Calculated properties

Nb₃B₄ [Immm, no. 71], averaged over orientations, single crystal with fully diffuse surfaces; RPBE + a Boltzmann size-effect model (remark: not checked against measurements; its bulk resistivity comes from a calculation that missed its lab check); film resistivity ρ at t = 5 nm, T = 295 K: 20.4 μΩ-cm; film resistivity ρ at t = 10 nm, T = 295 K: 15.5 μΩ-cm; film resistivity ρ at t = 20 nm, T = 295 K: 12.8 μΩ-cm; film resistivity ρ at t = 50 nm, T = 295 K: 11.2 μΩ-cm
LuAlSi [Cmcm], (010) top surface, current along [100], single crystal with fully diffuse surfaces; r2SCAN + a Boltzmann size-effect model (remark: not checked against measurements; its bulk resistivity comes from a calculation that missed its lab check); film resistivity ρ at t = 5 nm, T = 295 K: 17.7 μΩ-cm; film resistivity ρ at t = 10 nm, T = 295 K: 14.2 μΩ-cm; film resistivity ρ at t = 20 nm, T = 295 K: 12.2 μΩ-cm
WPt2 [Immm], (011) top surface, current along [100], single crystal with fully diffuse surfaces; r2SCAN + a Boltzmann size-effect model (remark: not checked against measurements; its bulk resistivity comes from a calculation that missed its lab check); film resistivity ρ at t = 5 nm, T = 295 K: 12.9 μΩ-cm; film resistivity ρ at t = 10 nm, T = 295 K: 10.8 μΩ-cm; film resistivity ρ at t = 20 nm, T = 295 K: 9.81 μΩ-cm